DFT results

[DFT (r2SCAN)] Sc2Mg2Ti (I4/mmm): net spin moment = 0.00 μB/atom
[DFT (r2SCAN)] cubic Ta₆MnGa (Pm3̄): net spin moment = 0.09 μB/atom